crystal & symmetry & case & functional & remark & defect formation energy [eV] \\
\hline
triclinic Sr$_{2}$B$_{2}$S$_{5}$ & P1, no. 1 & neutral Sr monovacancy (10-fold site), 36-atom cell, μ$_{i}$ = μ$_{i}$(pure element) & r2SCAN+D3(BJ) & doubtful & 7.9 \\
WVS₃Se & Imm2, no. 44 & neutral Vac_W center, 24-atom cell, from the pure elements & r2SCAN+D3(BJ) & - & 6.2 \\
LuF3 & Pm-3m & neutral Cu interstitial, 32-atom cell, Lu-rich & r2SCAN+D3(BJ) & doubtful: it includes the strain energy of another functional's geometry & 3.8 \\
Y2Ir4Ge3Si & P-4m2 & neutral Ir vacancy (site 1 of 3), 30-atom cell, from the pure elements & r2SCAN & - & 1.5 \\
monoclinic Ca$_{3}$Pd$_{7}$Ag$_{2}$ & C2/m, no. 12 & neutral Ag monovacancy, 36-atom cell, μ$_{i}$ = μ$_{i}$(pure element) & r2SCAN & - & 0.8 \\
monoclinic ordered Cd$_{0.75}$Zn$_{0.25}$Te & Pm, no. 6 & neutral Cd-on-Zn antisite, 32-atom cell, μ$_{i}$ = μ$_{i}$(pure element) & HSE06 & doubtful: it includes the strain energy of another functional's geometry & 0.0 \\
rhombohedral RuCo$_{2}$PtAl$_{4}$ & R$\bar{3}$m, no. 166 & neutral Al-on-Pt antisite, 32-atom cell, μ$_{i}$ = μ$_{i}$(pure element) & r2SCAN & - & 2.4 \\
tetragonal AuNi$_{5}$Te$_{8}$ & I$\bar{4}$m2, no. 119 & neutral Te monovacancy (next to 4 Ni), 28-atom cell, μ$_{i}$ = μ$_{i}$(pure element) & PET-OMat-S (machine-learned potential) & - & 1.8 \\
Sc3O & P6322 & neutral C interstitial, 24-atom cell, O-rich & LDA & doubtful: it includes the strain energy of another functional's geometry & -1.3 \\
tetragonal NbPd$_{12}$Sn$_{3}$ & P4/mmm, no. 123 & neutral Pd monovacancy (site 4 of 5), 32-atom cell, μ$_{i}$ = μ$_{i}$(pure element) & HSE06 & doubtful: it includes the strain energy of another functional's geometry & 2.2 \\
tetragonal YSc$_{2}$Rh$_{3}$ & P4/mmm, no. 123 & neutral Rh-on-Y antisite, 24-atom cell, μ$_{i}$ = μ$_{i}$(pure element) & r2SCAN+SOC & - & 2.0 \\
Au4ZnGe & Fddd & neutral Ge vacancy, 36-atom cell, from the pure elements & r2SCAN & doubtful: it includes the strain energy of another functional's geometry & 0.0 \\
Mg3Pt3Al2 & P63/mcm & neutral Pt interstitial, 32-atom cell, from the pure elements & HSE06 & doubtful: it includes the strain energy of another functional's geometry & -0.2 \\
monoclinic PdCuP$_{2}$O$_{7}$ & C2, no. 5 & neutral Kr interstitial defect, 33-atom cell, μ$_{i}$ = μ$_{i}$(pure element) & HSE06 & not the ground state; doubtful: it includes the strain energy of another functional's geometry & 2.4 \\
BaPtZn4 & Pmma & neutral Ba vacancy, 24-atom cell, from the pure elements & PBEsol & - & 2.9 \\
tetragonal HfRh$_{2}$Co & P4/mmm, no. 123 & neutral Rh-on-Hf antisite, 32-atom cell, μ$_{i}$ = μ$_{i}$(pure element) & PBEsol & doubtful: it relaxed to a cell whose proportions differ from the given one's by over 8% & 2.7 \\